DFT results

[OFR2] V12Mo2SiGe (space group No. 202): density of states within about 0.4 eV of the Fermi level = 0.932 states/eV per atom, energy of mixing from V6MoSi and V6MoGe in the Pm-3 structure = -0.533 meV/atom
[HSE12] MoSn2 (space group No. 140), point defect H_{i}[0], periodic cell with 24 atoms: density of states within about 0.4 eV of the Fermi level = 0.232 states/eV per atom
[r2SCAN+rVV10] ZrIrPdAl (space group F-43m), neutral Zr-on-Pd antisite, 32-atom cell: density of states within about 0.4 eV of the Fermi level = 0.579 states/eV per atom
[PBEsol] Cu2HgSnSe2Te2 (space group No. 5), point defect Br_{Se}, sublattice concentration 1/8: density of states within about 0.4 eV of the Fermi level = 0.200 states/eV per atom
[HSE06] BaPd2SnSb (space group P4/nmm), neutral Sb vacancy, 30-atom cell: density of states within about 0.4 eV of the Fermi level = 0.391 states/eV per atom
[HSE06] Mg3TiZn8 (space group P3m1), Sn substituting for Mg (next to 4 Mg and 12 Zn), 1 in 9: density of states within about 0.4 eV of the Fermi level = 0.375 states/eV per atom
[HSE03] YbZn2As2 (space group P-3m1), neutral Yb vacancy, 30-atom cell (remark: doubtful): density of states within about 0.4 eV of the Fermi level = 0.449 states/eV per atom
[r2SCAN] NiIn6Bi2 (space group No. 157): density of states within about 0.4 eV of the Fermi level = 0.450 states/eV per atom
[r2SCAN+SOC] TaPt6Ga (space group No. 123), point defect V_{Ta}[0], periodic cell with 32 atoms: density of states within about 0.4 eV of the Fermi level = 0.514 states/eV per atom
[PBEsol] Fe4Co2SnSi (space group No. 115), point defect Ge_{Sn}, 12.5% Ge doping: density of states within about 0.4 eV of the Fermi level = 0.720 states/eV per atom, spin polarisation near the Fermi level = -13.45 %, net spin moment of the cell = 79.61 μB, largest spin moment on one atom = 2.739 μB
[LDA] Si4C3Ge (space group No. 6), point defect V_{Si}[0] (site 4 of 8), periodic cell with 32 atoms: density of states within about 0.4 eV of the Fermi level = 0.134 states/eV per atom
[r2SCAN] Sr4Fe4O11 (space group No. 65), point defect F_{O} (site 1 of 3), sublattice concentration 1/22 (remark: not the ground state): density of states within about 0.4 eV of the Fermi level = 0.165 states/eV per atom, spin polarisation near the Fermi level = -49.05 %, net spin moment of the cell = 34.08 μB, largest spin moment on one atom = 3.782 μB